First-principles data

According to transition-state theory on r2SCAN+rVV10 (no better than guessing on published processes), the initial uptake of tricarbonyl(trimethylenemethane)ruthenium with no inhibitor on Ru(0001) (clean) vs. a-Al2O3 (7.2 OH nm⁻²) (at 10 Pa precursor) (remark: this method missed its lab check on sticking probabilities; first steps on ideal surfaces, not a film's selectivity; one patch of a glass that a learned potential made; the limits are for a further step that takes 1 s or no time; the slab has a lower form; this approach missed its lab check on selectivity; uptake on Ru(0001) may be too high) has a lower bound on the orders of magnitude by which uptake is faster on Ru(0001) than on Al2O3 at 150 °C of 8.6, a lower bound on the orders of magnitude by which uptake is faster on Ru(0001) than on Al2O3 at 250 °C of 8.0, a lower bound on the orders of magnitude by which uptake is faster on Ru(0001) than on Al2O3 at 350 °C of 7.6, an upper bound for the uptake rate on Ru(0001) relative to that on Al2O3, as log10, at 150 °C of 10.9, an upper bound for the uptake rate on Ru(0001) relative to that on Al2O3, as log10, at 250 °C of 10.0 and an upper bound for the uptake rate on Ru(0001) relative to that on Al2O3, as log10, at 350 °C of 10.6. At the PBEsol on HSE06 geometries level, the vacancy–P complex (Va_Si–P_Si) in zinc blende SiGe (an ordered alloy, charge 0, spin 1/2, about C1 symmetry, nucleus: Ge with 3 Si at 2.40 to 2.41 Å, with the most spin) (remark: the ground state is unsure) shows a site spin magnetisation (Voronoi-cell integration) of 0.271 electrons. At the optB86b-vdW level, a bilayer of WSSe (Se-W-S from the bottom) on MoSSe (S-Mo-Se from the bottom) sliding from AbA BcB to AbA CaC stacking (stacking sequence read from the bottom up, capital letters denote anions, lattice-matched by strain) (remark: not checked against measurements; sensitive to the choice of valence shells) shows an interlayer binding energy Eb (AbA CaC stacking) of 24.61 meV/Å², an energy barrier for sliding out of AbA CaC stacking of 14.67 meV per unit cell, an energy barrier per unit area for sliding out of AbA CaC stacking of 1.625 meV/Å², a sliding barrier (out of AbA BcB stacking) of 13.85 meV per unit cell and an ideal interlayer shear strength for sliding from AbA CaC stacking of 438 MPa. At the DFT-r2SCAN level, HfMoGe (Pnma) (r2SCAN structure, axes b < a < c) shows a Sharvin conductance per unit area through the (111) plane of 0.306 ×10¹⁵ S/m². According to HSE06 (relaxed in HSE06), N on O's site in amorphous InGaZnO4 of low density (5.53 g/cm³) (at an O site originally bonded to Ga at 1.87 Å, In at 2.11 Å, In at 2.24 Å, In at 2.42 Å) (remark: a learned potential made the glass; not checked against measurements, and a related check on crystals missed; one site in one model) has an energy change on filling the oxygen vacancy from ½N2 (charge 0 before and -1 after, Fermi level at the conduction band edge, negative if favourable) of 0.31 eV and an energy change on filling the oxygen vacancy from ½N2 (charge +2 before and -1 after, Fermi level at the conduction band edge, negative if favourable) of 0.14 eV. At the DFT-HSE06 level, an N atom (bonded to 2 Si at 1.62 to 1.63 Å with an angle of 130°; 0.0 Å from the defect's centre; 1.8 Å into the amorphous SiO2 from the interface) at an N dangling bond (backed by two Si) (charge -1; 1.8 Å into the amorphous SiO2 from the interface) in a stack of nitrided SiO2 on Si(001) (remark: one small model of the interface) shows a ground-state N partial charge from intrinsic atomic orbitals of -1.23 e. According to B2GP-PLYP-D3(BJ)//ωB97X-D3(BJ), gaseous SbH3 (name: antimony trihydride) (remark: not checked against measurements) has an ionisation energy (vertical) of 9.79 eV and a first adiabatic ionization energy of 9.21 eV. At the ωB97M-V//r2SCAN+rVV10 level, the reaction Hf(MeCp)2Me(OMe) → Hf(MeCp)2(OMe)* + Me* (Hf(MeCp)2Me(OMe) = methoxo(methyl)bis(methylcyclopentadienyl)hafnium) on hydroxylated (-111) surface of monoclinic ZrO2, with 4.5 bridging OH groups per nm² (in-plane cell area 1.33 nm²) (remark: r2SCAN+rVV10 missed its lab check on barriers) shows an apparent activation energy relative to the separated reactants of -0.71 eV. According to HSE06 (relaxed in HSE06), amorphous indium gallium zinc oxide (In:Ga:Zn = 5:1:3 in atomic ratio) with interstitial oxygen (at a site where it rests at charge 0 as a peroxide ion, with O bonded to Zn at 2.02 Å, Zn at 2.10 Å, In at 2.23 Å, and O bonded to Zn at 2.00 Å, In at 2.31 Å) (remark: a learned potential made the glass; not checked against measurements, and a related check on crystals missed; one site in one model) has an effective correlation energy U of -0.35 eV. According to scalar-relativistic r2SCAN, a pair of neutral Nb and Tl atoms in vacuum (lowest-energy state found, classical scattering from the repulsive branch, Tl incident on Nb at rest, as a function of laboratory energy) (remark: not checked against measurements) has a Sn(E = 320 eV) of 775 eV Å², a Sn(E = 960 eV) of 1480 eV Å², a Sn(E = 3200 eV) of 2840 eV Å² and a Sn(E = 9600 eV) of 4730 eV Å². According to LAK on r2SCAN geometries, an O atom (bonded to 3 In; 3.82 Å from the defect) at interstitial H (charge -1; as a hydroxyl; nearest metals In at 2.6 Å, Ga at 2.6 Å, In at 2.8 Å, In at 2.8 Å and In at 3.1 Å) in amorphous indium-gallium oxide (3:1 In:Ga) (remark: such values missed their lab check; a learned potential made the glass; it may ionize in a larger cell; metals trap two of the electrons, and in HSE06 such forms are almost never as stable as charge +1; includes a lasting rearrangement of the glass) has a ¹⁷O quadrupole coupling constant (C_Q) of 2.40 MHz. According to LC-ωPBE-D3(BJ)/SMD//B3LYP-D4, aqueous Ga-Sb scission with H3PO4 as the etching species (GaCl2(H2O)-SbH2 cluster for GaSb) (3 more waters included explicitly, 1 mol dm⁻³ etchant, proceeds directly with no adduct) (remark: this method missed its lab check; the change with temperature is unreliable; a lower path may exist; the metal has fewer neighbors than in many solids, so may react far more easily than its film; the metal may hold too few waters; ωB97M-V's barriers on metals are below measured ones) has a log₁₀(k_TST/s⁻¹) per bond (80 °C, [etchant] = 1 M) of -3.9 and a log₁₀(k_TST/s⁻¹) per bond (160 °C, [etchant] = 1 M) of -1.7. According to HSE06-D3(BJ)//r2SCAN+rVV10, the reaction Al(hfac)2* + F* + Hhfac(g) → Al(hfac)3* + HF(g) at a top Al atom (originally bonded to 5 F) on α-AlF3(01-12), five-coordinated site (1.92 nm² slab cell) (remark: not checked against measurements; a state may be metastable) has a reaction energy of ligand uptake of 1.04 eV. According to r2SCAN+rVV10, the etch step *MgBr + HBr(g) → *MgBr-Br + H (on 1 O) (HBr splitting its H-Br bond; once the site has reacted with 1 HBr) on clean (100) facet of MgO (A_cell = 1.41 nm²) has a vacuum-aligned HOMO level of the starting slab of -6.17 eV and a lowest unoccupied orbital energy of the initial slab on the absolute vacuum scale of -2.29 eV. According to DFT-r2SCAN, a suspended (10-10)-oriented film, 0.84 nm in thickness, of hexagonal MoP (P-6m2) (asymmetric slab of 6 atomic layers, ordered H adlayer of 9.7 atoms/nm² on the P-terminated top surface, T = 300 K, transport along [1-210]) (remark: not checked against measurements) has a ballistic Landauer conductance per unit width at μ − EF = -0.2 eV of 5.77 G₀/nm, a ballistic Landauer conductance per unit width at μ − EF = -0.1 eV of 5.90 G₀/nm, a ballistic Landauer conductance per unit width at μ − EF = +0.1 eV of 7.66 G₀/nm and a ballistic Landauer conductance per unit width at μ − EF = +0.2 eV of 6.85 G₀/nm. At the DFT-PBEsol level, polar orthorhombic (Pca21) Hf0.5Zr0.5O2 with Y on 6.25% of the cation sites and compensating vacancies on 1.56% of the O sites (stress-free, one quasi-random Hf15Zr15Y2O63 cell, uniform polarization reversal through the tetragonal structure) (remark: the same calculation in r2SCAN+rVV10 missed its lab check; real films switch at far lower fields) shows an intrinsic Ec from the steepest slope of the path (forward) of 10.2 MV/cm and an intrinsic coercive field from the maximum slope of the switching path, backward of 8.3 MV/cm.